Calculated properties

PuAgBa₂S₅ (Cmc2₁)
functional: r2SCAN+rVV10
average volume per atom: 25.9 Å^3/atom

Ir₄HfLa₂Ge₃ (P4̄m2)
functional: r2SCAN meta-GGA
average volume per atom: 19.4 Å^3/atom

Pd₂ThGd (Amm2)
functional: r2SCAN meta-GGA
average volume per atom: 23.7 Å^3/atom

Ni₁₅VSi₄ (P4/mmm)
functional: r2SCAN meta-GGA
average volume per atom: 10.5 Å^3/atom